DFT results

According to DD-PBE0 on HSE06 geometries, Lu on Hf's site next to S on O's site in monoclinic HfO2 [P21/c] (charge 0, spin 1/2, on the O site with 3 Hf at a mean 2.08 Å, about C1 symmetry, nucleus: O with 3 Hf at 2.06 to 2.23 Å and 1 S at 2.35 Å, 2.35 Å from the atom with the most spin) (remark: this charge is never the stable one) has an isotropic ¹⁷O hyperfine coupling a of -52.6 MHz, an axial ¹⁷O hyperfine coupling b (A∥ = a + 2b) of -46.1 MHz, a quadrupole coupling eQVzz/h of ¹⁷O of -3.10 MHz and a net spin on the atom (in its Voronoi cell) of 0.275 electrons. At the DD-PBE0 on HSE06 geometries level, Tc on Ga's site in monoclinic Ga2O3 (charge +2, spin 1, on the Ga site with 6 O at a mean 2.00 Å, about C1 symmetry, nucleus: O with 2 Ga at 1.87 to 2.02 Å and 1 Tc at 1.95 Å, 1.95 Å from the atom with the most spin) shows an isotropic ¹⁷O hyperfine coupling a of -5.80 MHz, an axial ¹⁷O hyperfine coupling b (A∥ = a + 2b) of -6.83 MHz, a quadrupole coupling eQVzz/h of ¹⁷O of 4.79 MHz and a net spin on the atom (in its Voronoi cell) of 0.134 electrons. At the r2SCAN on HSE06 geometries level, the (Zn_Al + Mg_Al) complex in sapphire (Al2O3) (charge +1, spin 3/2, about C1 symmetry, nucleus: O with 3 Al at 1.84 to 1.96 Å and 1 Zn at 1.93 Å, 6.58 Å from the atom with the most spin) (remark: in a test radical the isotropic part was over 25% off the all-electron value) shows an isotropic ¹⁷O hyperfine coupling a of -10.4 MHz and an axial ¹⁷O hyperfine coupling b (A∥ = a + 2b) of -9.33 MHz. According to HSE06, F on O's site next to Y on Zr's site in monoclinic ZrO2 [P21/c] (charge -1, spin 1/2, on the O site with 3 Zr at a mean 2.09 Å, about C1 symmetry, nucleus: O with 4 Zr at 2.14 to 2.30 Å, 2.14 Å from the atom with the most spin) has an isotropic ¹⁷O hyperfine coupling a of 0.17 MHz, an axial ¹⁷O hyperfine coupling b (A∥ = a + 2b) of -6.58 MHz, a quadrupole coupling eQVzz/h of ¹⁷O of 0.34 MHz, a field-gradient asymmetry η of 0.79, a net spin on the atom (in its Voronoi cell) of 0.077 electrons and a net p spin on the atom (in its PAW sphere) of 0.017 electrons. According to r2SCAN on HSE06 geometries, the (V_O + Y_Hf) complex in zircon-type HfSiO4 (charge 0, spin 1/2, about Cs symmetry, nucleus: O with 1 Si at 1.62 Å and 2 Hf at 2.22 to 2.24 Å, 1.62 Å from the atom with the most spin) (remark: this charge is never the stable one; in a test radical the isotropic part was over 25% off the all-electron value) has an isotropic ¹⁷O hyperfine coupling a of -60.5 MHz and an axial ¹⁷O hyperfine coupling b (A∥ = a + 2b) of -14.4 MHz. According to PBEsol on HSE06 geometries, the (V_O + Sc_Mg) complex in MgO [Fm-3m] (charge 0, spin 1/2, about C2v symmetry, nucleus: O with 6 Mg at 2.07 to 2.11 Å, 4.61 Å from the atom with the most spin, mean of 2 alike) has an isotropic ¹⁷O hyperfine coupling a of 3.73 MHz, an axial ¹⁷O hyperfine coupling b (A∥ = a + 2b) of 0.19 MHz, a quadrupole coupling eQVzz/h of ¹⁷O of -0.14 MHz and a net spin on the atom (in its Voronoi cell) of -0.002 electrons. According to HSE06, the (Ta_Hf + La_Zr) complex in ordered Hf0.5Zr0.5O2 [Pc] (polar orthorhombic phase, Hf and Zr in alternate (001) planes, charge -1, spin 1/2, about C1 symmetry, nucleus: O with 1 Ta at 2.05 Å, 1 Zr at 2.15 Å and 1 Hf at 2.17 Å, 2.05 Å from the atom with the most spin) has an isotropic ¹⁷O hyperfine coupling a of 3.93 MHz, an axial ¹⁷O hyperfine coupling b (A∥ = a + 2b) of -3.72 MHz, a quadrupole coupling eQVzz/h of ¹⁷O of 2.62 MHz, a field-gradient asymmetry η of 0.19, a net spin on the atom (in its Voronoi cell) of 0.040 electrons and a net s spin on the atom (in its PAW sphere) of -0.001 electrons. At the PBEsol on HSE06 geometries level, Co on Y's site in cubic Y2O3 [Ia-3] (charge -2, spin 1, on the Y site with 6 O at a mean 2.28 Å, about C1 symmetry, nucleus: O with 1 Co at 2.01 Å and 3 Y at 2.23 to 2.30 Å, 2.01 Å from the atom with the most spin) shows an isotropic ¹⁷O hyperfine coupling a of -5.28 MHz, an axial ¹⁷O hyperfine coupling b (A∥ = a + 2b) of 1.93 MHz, a quadrupole coupling eQVzz/h of ¹⁷O of -2.25 MHz and a net spin on the atom (in its Voronoi cell) of 0.036 electrons. According to DD-PBE0 on HSE06 geometries, the (H_i + La_Zr) complex in ZrSiO4 [I41/amd] (charge -1, spin 1/2, about C1 symmetry, nucleus: O with 1 Si at 1.61 Å and 2 Zr at 2.18 to 2.21 Å, 2.21 Å from the atom with the most spin) (remark: this charge is never the stable one) has an isotropic ¹⁷O hyperfine coupling a of 5.39 MHz, an axial ¹⁷O hyperfine coupling b (A∥ = a + 2b) of -2.39 MHz, a quadrupole coupling eQVzz/h of ¹⁷O of -2.74 MHz and a net spin on the atom (in its Voronoi cell) of 0.048 electrons. At the r2SCAN on HSE06 geometries level, a Cr_Ti center in rutile TiO2 [P42/mnm] (charge -1, spin 3/2, about D2h symmetry, nucleus: O with 2 Ti at 1.89 to 1.94 Å and 1 Cr at 1.98 Å, 1.98 Å from the atom with the most spin, mean of 4 alike) (remark: in a test radical the isotropic part was over 25% off the all-electron value) shows an isotropic ¹⁷O hyperfine coupling a of 0.83 MHz and an axial ¹⁷O hyperfine coupling b (A∥ = a + 2b) of 0.97 MHz.